Computed values

At the DFT-HSE06 level, the (001) Tl3SbS4 surface (P-1) (terminated by Tl over S, from the bulk band edges) shows an electron affinity of 3.17 eV.